Computed values

PET-OMat-S (machine-learned potential) predicts that a substitutional Ga impurity at the Ge site (6-fold site) in Sn2Ge3STe4 (space group Cm) (1 of 9 replaced) has a substitution energy E_sub of -0.31 eV.

SOGGA predicts that a substitutional Pb impurity at the Al site (next to 6 Al, 2 Cu, 1 Mo and 3 W) in W3MoCu2Al10 intermetallic (space group P4/mmm) (1 of 20 replaced) (remark: doubtful: it includes the strain energy of another functional's geometry) has a substitution energy E_sub of 2.42 eV.

HSE12 gives a substitutional Cs impurity at the Rb site in rubidium potassium carbide RbKC2 (space group Pnma) (1 of 8 replaced) a theoretical maximum bandgap in the neighbourhood of the Fermi energy of 5.391 eV and a theoretical gap between the highest occupied and lowest unoccupied levels of 5.391 eV.

r²SCAN predicts that a (11-20) slab of SrZn2 intermetallic (space group P6/mmm) (11.1 Å slab) has a mean NN distance of 2.791 Å, a separation of the film's two opposite outermost atomic planes of 8.925 Å and a minimum atomic pair distance r_min of 2.491 Å.

HISS predicts that a (100) slab of Co3Pd intermetallic (space group I4/mmm) (5.4 Å slab) has a theoretical electronic band gap of 0.00 eV.

r2SCAN+D3(BJ) gives a neutral Br vacancy in TaOCl2Br (space group C2/m) (30-atom cell, from the pure elements) an E_f of 2.65 eV.

r²SCAN predicts that Zr2Pd9Ga intermetallic (space group P4/mmm) has a N(E) within ~0.4 eV of EF of 0.301 states/eV per atom.

vdW-DF-cx gives a (110) slab of Sc5IrNi4 intermetallic (space group P4/mmm) (8.8 Å slab) a N(E) within ~0.2 eV of EF of 0.565 states/eV per atom.

PBEsol gives a neutral vanadium vacancy (12-fold site) in V5Cr intermetallic (space group P6_3/mmc) (36-site supercell, μ_V at the V-rich limit) an E_f of 2.31 eV.

PBEsol predicts that MnCo2Al4 (space group R-3m) has a N(E) within ~0.4 eV of EF of 0.493 states/eV per atom and a largest local magnetic moment (spin contribution) of 2.654 μ_B.

r²SCAN predicts that a (100) slab of SrAg2Zn2 intermetallic (space group P4/nmm) (6.7 Å slab) has an E_vac − EF of 3.44 eV.

PBEsol gives the vanadium tin oxide V2SnO6 (space group P-31m) a lowest zone-center optical phonon frequency (negative if imaginary) of -219.5 cm^-1.

MACE-MPA-0 (machine-learned potential) predicts that ZrRuFeSn intermetallic (space group F-43m) (remark: without LO-TO splitting) has a maximum zone-center phonon frequency (no LO-TO splitting) of 199 cm^-1.

r²SCAN gives the cadmium zinc sulfide CdZn4S5 (space group Imm2) a formation energy of -0.95 eV atom⁻¹.

BEEF-vdW gives a (10-10) slab of Ni7Cu2 intermetallic (space group P-62m) (5.9 Å slab) (remark: doubtful: it includes the strain energy of another functional's geometry) an E_surf of 1.65 J/m².

LDA predicts that a substitutional vanadium impurity at the Sn site in 1T-SnSe2 (with 11.1% vanadium) (remark: doubtful: the moment doesn't fit the electron count, so bands are partly filled on this k-mesh) has a total spin moment per cell of 1.113 μ_B and a largest local magnetic moment (spin contribution) of 1.124 μ_B.

BEEF-vdW predicts that a substitutional Ti impurity at the Mo site in V3W3Mo intermetallic (space group P-1) (1 of 4 replaced) (remark: doubtful: it includes the strain energy of another functional's geometry) has a substitution energy E_sub of 0.37 eV.

EV93 predicts that the (110) surface of NbPtSi (space group Pnma) (6.6 Å film) has an E_vac − EF of 3.91 eV.

optB86b-vdW gives a (11-20) slab of RuRh2Pd intermetallic (space group R-3m) (8.0 Å slab) a N(E) within ~0.2 eV of EF of 1.384 states/eV per atom.

r2SCAN+rVV10 gives a substitutional Ag impurity at the Cd site (site 1 of 3) in magnesium cadmium zinc sulfide Mg2Cd3ZnS6 (space group P3m1) (1 of 12 replaced) a substitution energy E_sub of 2.29 eV.

MACE-MPA-0 (machine-learned potential) gives a substitutional Pb impurity at the Sb site in InSbO3 (space group R3m) (1 of 7 replaced) a substitution energy E_sub of 0.87 eV.

r²SCAN gives Co4Ru2NiPdCu6 (space group Amm2) a mass density of 9.782 g/cc, a mean NN distance of 2.524 Å, a lattice parameter a of 3.649 Å, a b-axis lattice constant of 3.642 Å, a c of 25.15 Å and an average bond length from Ni to its 12 closest atoms of 2.576 Å.

r²SCAN gives a neutral Pd vacancy (site 3 of 3) in Pt2Pd5Al intermetallic (space group Pbam) (32-atom simulation cell) an avg. 1NN radial relaxation around the defect (+ outward, − inward) of -0.048 Å and a greatest distance moved by any host atom of 0.144 Å.

RPA@r2SCAN gives Ti2Au2AlGa3 (space group Fmmm) a formation energy of -0.43 eV atom⁻¹.

PBEsol predicts that a substitutional W impurity at the Hf site in hafnium vanadium carbide Hf3VC4 (space group Pm-3m) (1 of 12 replaced) has a N(E) within ~0.4 eV of EF of 0.350 states/eV per atom.

LDA gives tetragonal GeS2 (space group I-42d) (remark: doubtful: it relaxed to a cell whose proportions differ from the given one's by over 8%) a C44 of 36.85 GPa, a Poisson's ratio νH in the Hill approximation of 0.227, an isotropic aggregate VP of 4.042 km/s, an aggregate shear-wave velocity VS of 2.402 km/s and a θD from the mean sound velocity of 284.1 K. Experiment gives GeS2 (amorphous) a Debye temperature of 170 K (low-temperature limit).

vdW-DF3-opt2 gives a substitutional Ag impurity at the Au site (next to 6 Al and 3 Sc) in ScAuAl intermetallic (space group P-62c) (1 of 12 replaced) (remark: doubtful: it includes the strain energy of another functional's geometry) a substitution energy E_sub of 1.18 eV.

r²SCAN predicts that a substitutional S impurity at the P site (site 4 of 5) in In4Al4P5Sb3 (space group Pm) (1 of 10 replaced) (remark: doubtful) has a substitution energy E_sub of 0.08 eV.

PBEsol gives a neutral Mg vacancy (site 2 of 2) in magnesium beryllium selenide MgBeSe2 (space group Cm) (supercell size: 48 atoms, reference: pure elements) (remark: doubtful) an E_f of 4.51 eV.

PBEsol predicts that the iron bismuth fluoride FeBi2F8 (space group C2/m) (remark: without LO-TO splitting) has a maximum zone-center phonon frequency (no LO-TO splitting) of 494 cm^-1.

HSE06 gives KNaAsH (space group P3m1) a mean atomic volume of 24.9 Å³/atom.

PBEsol gives Ti2V2SiC2 (space group C2/m) a mean atomic volume of 13.0 Å³/atom.